DFT results

* otherwise clean AlAs(110), reaction Al(CH3)2* → AlCH3* + CH3(g) (desorption of a radical) at a surface As atom, 1.36 nm² cell: rev-vdW-DF2//r2SCAN+rVV10 (remark: not checked against measurements) desorption energy 3.12 eV